Task: estimate the LAK on r²SCAN geometries result for an O atom (bonded to 4 In at 2.17 to 2.40 Å) in amorphous indium zinc oxide with an atomic In:Zn ratio of 5:1 (defect-free, quenched sample 3) (remark: such values missed their lab check; a learned potential made the glass).
Answer: quadrupole coupling C_Q of ¹⁷O 3.11 MHz

Q: What does r²SCAN give for an O atom (bonded to 1 In and 3 Ga; 4.00 Å from the defect) at an O vacancy (charge +2; the missing O was bonded to 2 In and 2 Ga; nearest metals Ga at 2.2 Å, In at 2.4 Å, In at 2.5 Å, Ga at 3.0 Å and Ga at 3.3 Å) in amorphous oxide with a metal composition of In:Ga:Zn = 2:3:1 (remark: such values missed their lab check; a learned potential made the glass)?
A: The quadrupole coupling C_Q of ¹⁷O is 2.83 MHz and the field-gradient asymmetry η is 0.79.

Task: estimate the r²SCAN with semicore states result for an O atom (bonded to 4 In at 2.19 to 2.30 Å) in amorphous In-Ga oxide (In:Ga = 2:1) (defect-free, quenched sample 3) (remark: such values missed their lab check; a learned potential made the glass).
Answer: quadrupole coupling C_Q of ¹⁷O 1.67 MHz

Q: What does HSE06 on r²SCAN geometries give for an O atom (bonded to 3 In and 1 Zn; 3.77 Å from the defect) at an O vacancy holding one H (charge -1; as H on metal; the missing O was bonded to 2 In and 1 Zn; nearest metals In at 1.4 Å, In at 2.0 Å, Zn at 3.1 Å, Zn at 3.2 Å and In at 3.7 Å) in amorphous In-Zn oxide (In:Zn = 2:1) (remark: such values missed their lab check; a learned potential made the glass; metals trap two of the electrons, and in HSE06 such forms are almost never as stable as charge +1; includes a lasting rearrangement of the glass; the sign means little, as η is near 1)?
A: The quadrupole coupling C_Q of ¹⁷O is 3.43 MHz.

Task: estimate the LAK on r²SCAN geometries result for an O atom (bonded to 1 In and 2 Ga at 1.85 to 2.04 Å) in amorphous oxide with a metal composition of In:Ga:Zn = 1:4:1 (defect-free, quenched sample 3) (remark: such values missed their lab check; a learned potential made the glass).
Answer: quadrupole coupling C_Q of ¹⁷O 5.24 MHz

Task: estimate the LAK on r²SCAN geometries result for an O atom (bonded to 4 Zn; 3.46 Å from the defect) at interstitial H (charge -1; as a hydroxyl; nearest metals Zn at 2.5 Å, Zn at 2.5 Å, Zn at 2.6 Å, Zn at 2.7 Å and In at 2.9 Å) in amorphous indium zinc oxide with an atomic In:Zn ratio of 1:5 (remark: such values missed their lab check; a learned potential made the glass; it may ionize in a larger cell; metals trap two of the electrons, and in HSE06 such forms are almost never as stable as charge +1; includes a lasting rearrangement of the glass).
Answer: quadrupole coupling C_Q of ¹⁷O -0.72 MHz

Q: What does HSE06 on r²SCAN geometries give for an O atom (bonded to 3 Ga; 3.44 Å from the defect) at an O vacancy (charge +2; the missing O was bonded to 3 Ga and 1 Zn; nearest metals Ga at 1.9 Å, Ga at 2.3 Å, Zn at 2.5 Å, Ga at 2.8 Å and Ga at 3.0 Å) in amorphous gallium zinc oxide with an atomic Ga:Zn ratio of 5:1 (remark: such values missed their lab check; a learned potential made the glass; includes a lasting rearrangement of the glass)?
A: The quadrupole coupling C_Q of ¹⁷O is 6.56 MHz.

Task: estimate the r²SCAN with semicore states result for an O atom (bonded to 2 Ga and 1 Zn at 1.83 to 1.96 Å) in amorphous In-Ga-Zn oxide (In:Ga:Zn = 2:1:2) (defect-free, quenched sample 7) (remark: such values missed their lab check; a learned potential made the glass).
Answer: quadrupole coupling C_Q of ¹⁷O 4.89 MHz

Q: What does LAK on r²SCAN geometries give for an O atom (bonded to 1 In and 2 Ga at 1.87 to 2.10 Å) in amorphous In-Ga oxide (In:Ga = 1:5) (defect-free, quenched sample 5) (remark: such values missed their lab check; a learned potential made the glass)?
A: The quadrupole coupling C_Q of ¹⁷O is 4.74 MHz.

Q: What does LAK on r²SCAN geometries give for an O atom (bonded to 2 Ga and 1 Zn at 1.84 to 2.10 Å) (the lower in coupling of 2 such) in amorphous Ga-Zn oxide (Ga:Zn = 2:1) (defect-free, quenched sample 6) (remark: such values missed their lab check; a learned potential made the glass)?
A: The quadrupole coupling C_Q of ¹⁷O is 3.76 MHz.

Q: What does r²SCAN give for an O atom (bonded to 2 In and 2 Zn; 3.31 Å from the defect) at an O vacancy holding one H (charge +1; as H on metal; the missing O was bonded to 1 In and 2 Ga; nearest metals Ga at 1.6 Å, Ga at 2.8 Å, In at 2.8 Å, In at 2.9 Å and Zn at 3.2 Å) in amorphous oxide with a metal composition of In:Ga:Zn = 1:2:1 (remark: such values missed their lab check; a learned potential made the glass)?
A: The quadrupole coupling C_Q of ¹⁷O is -2.14 MHz and the field-gradient asymmetry η is 0.30.

Q: What does LAK on r²SCAN geometries give for an O atom (bonded to 2 In and 1 Ga; 2.72 Å from the defect) at an O vacancy (charge +2; the missing O was bonded to 1 In and 2 Ga; nearest metals In at 2.3 Å, Ga at 2.3 Å, Ga at 2.4 Å, In at 2.9 Å and In at 3.4 Å) in amorphous oxide with a metal composition of In:Ga:Zn = 3:2:1 (remark: such values missed their lab check; a learned potential made the glass; includes a lasting rearrangement of the glass)?
A: The quadrupole coupling C_Q of ¹⁷O is 5.17 MHz.